Calculated properties

GaAlNP in P3m1, (11-20) surface, 7.0 Å film by SCAN => CBM depth below vacuum 3.66 eV
α-cristobalite silica, (001)-oriented surface, 8.8 Å thick by WC => CBM depth below vacuum 4.35 eV; vs measured: SiO2 (phase not stated): electron affinity 0.9 eV
Ag2S (silver sulphide) in Cmcm, (100)-oriented surface, 9.3 Å thick by r²SCAN => CBM depth below vacuum 4.04 eV; vs measured: Ag2S (P21/c): electron affinity 3.66 eV
Sb4Se3Te3 in C2/m, (010) surface, 4.2 Å film by WC => CBM depth below vacuum 3.54 eV
monoclinic zirconium dioxide, (001)-oriented surface, 10.3 Å thick by HSE06@PBE => CBM depth below vacuum 2.79 eV; vs measured: ZrO2 (phase not stated): electron affinity 2.4 eV
CdSbS2Cl in Pnma, (001) surface, 12.8 Å film by GGA-PBE => CBM depth below vacuum 4.54 eV
α-lithium metaborate, (010)-oriented surface, 10.9 Å thick by r²SCAN => CBM depth below vacuum 0.73 eV
BN (boron nitride) in P-6m2, sheet, 3-layer slab by HSE06@PBE => CBM depth below vacuum 0.86 eV; vs measured: BN (cubic, F-43m): electron affinity -0.3 eV
PbF2 (lead(II) fluoride) in P41212, (001)-oriented surface, 10.0 Å thick by HSE06@PBE => CBM depth below vacuum 2.19 eV
zinc-blende GaP in F-43m, (110) surface, 7.7 Å film by r²SCAN => CBM depth below vacuum 4.15 eV; vs measured: electron affinity 3.45 eV (single crystal, (110) face, cleaved surface, approximate preliminary value, photoemission)
In2Ga3As5 in R3m, (11-20) surface, 6.3 Å film by GGA-PBE => CBM depth below vacuum 4.52 eV
Bi2Sb2Se3Te3 in C2/m, sheet, layer count 1 by r²SCAN+D4 => CBM depth below vacuum 4.54 eV
HgCdSeTe in R3m, (11-20) surface, 6.8 Å film by SCAN => CBM depth below vacuum 4.26 eV
TiWO5 in Pmn21, (100)-oriented surface, 9.5 Å thick by r²SCAN => CBM depth below vacuum 5.34 eV
Hf2P2S in P-3m1, (10-11)-oriented surface, 6.2 Å thick by WC => CBM depth below vacuum 3.29 eV
InAlSe3 in R3c, (11-20)-oriented surface, 6.6 Å thick by GGA-PBEsol => CBM depth below vacuum 4.92 eV
SnGe2Se2Te in P3m1, (11-20) surface, 6.2 Å film by GGA-PBE => CBM depth below vacuum 4.21 eV
ilmenite TiFeO3 in R-3, (0001) surface, 9.2 Å film by r²SCAN => CBM depth below vacuum 3.95 eV
wurtzite indium arsenide in P63mc, (10-10)-oriented surface, 14.9 Å thick by LAK => CBM depth below vacuum 4.14 eV; vs measured: InAs (F-43m): electron affinity 4.9 eV (300 K)
sinoite (disilicon dinitride oxide), (010)-oriented surface, 8.3 Å thick by PBEsol+D3(BJ) => CBM depth below vacuum 3.55 eV
SnHfO3 in R-3, sheet, layer count 1 by GGA-PBEsol => CBM depth below vacuum 1.91 eV
BaTeO3 (barium tellurite) in P21/m, (001)-oriented surface, 6.8 Å thick by GGA-PBEsol => CBM depth below vacuum 1.50 eV
SrF2, (110) film, about 8 Å thick, with Pb for the outermost Sr by HSE06@PBE => CBM depth below vacuum 1.49 eV
1T-hafnium disulfide in P-3m1, sheet, 3-layer slab by optB86b-vdW => CBM depth below vacuum 5.30 eV